Within PBEsol, NbTi3Si3Ge (Pm) is found to have an energy of formation of -0.54 eV per atom.
HfTiC (R3m) (-0.5% biaxial strain in the (0001) plane) was studied in PBE, where its strain normal to the (0001) plane equals 0.304 %.
Within B3PW91, rhombohedral titanium sesquioxide (Ti2O3) (R-3m) (at 1.5 gigapascals) (remark: doubtful: the step to a band edge, which was taken from another method's bands, may not hold here) is found to have a calculated smallest direct gap of 2.436 eV.
Within PBE+D3(BJ), trigonal NbWMo2Se8 (P3m1) (at 2 gigapascals) is found to have a change in volume of -3.456 %.
cubic ordered BaZr0.5Ti0.5O3 (Fm-3m) (at 20 gigapascals) was studied in PBE (remark: doubtful), where its lowest optical phonon at the zone centre (negative if imaginary) equals 95.40 cm⁻¹.
tetragonal ordered ZnTe0.5S0.5 (P4/mmm) was studied in PBEsol, where its density of states within about 0.2 eV of the Fermi level equals 0.291 states/eV per atom and its mean Fermi velocity equals 5.907 10⁵ m/s.
orthorhombic ScB3N4 (Pmm2) was studied in SevenNet-0 (machine-learned potential) (remark: doubtful: it includes the strain energy of another functional's geometry), where its energy of formation equals -0.63 eV per atom.
Within PBE+U, orthorhombic Gd2IrCo2Ge5 (Ima2) is found to have a volume of 17.3 Å³ per atom.
InGa2P3 (Cm) was studied in PBEsol, where its hole mass (harmonic mean over directions) equals 0.234 m_e.
Within MACE-MPA-0 (machine-learned potential), zinc-blende AlP (F-43m) (+0.5% biaxial strain in the (110) plane) is found to have a volume of 20.8 Å³ per atom.
Within PET-OMat-S (machine-learned potential), tetragonal KCdSb (P4/nmm) (remark: without LO-TO splitting) is found to have a top optical phonon of 134 cm⁻¹.
Within EAM (force field), Pt3Co2Ni (Cmmm) is found to have a lowest optical phonon at the zone centre (negative if imaginary) of 101.2 cm⁻¹.
Ni3Sb2PCl (C2) was studied in PBEsol, where its density of states within about 0.4 eV of the Fermi level equals 0.525 states/eV per atom.
Within PBEsol, trigonal ordered Mg0.5Zn0.5O (P3m1) is found to have a lowest optical phonon at the zone centre (negative if imaginary) of 131.1 cm⁻¹, a mean electronic relative permittivity of 3.806 and a long-wavelength refractive index (mean over directions) of 1.951.
Within r²SCAN, bixbyite lanthana ((111)-plane biaxial strain: +2.4%, cell clamped out of plane) is found to have a calculated smallest direct gap of 3.974 eV. In the lab, La2O3 (C-form, Ia-3) shows an optical gap of 5.6 eV (film, onset of strong absorption, UV absorption edge).
Within PBE+D3(BJ), In4TeSeS2 (R3m) (+2.25% shear strain between [1-100] and [0001]) (remark: doubtful: the gap is so narrow that the bands may be inverted) is found to have a hole mass (harmonic mean over directions) of 0.550 m_e.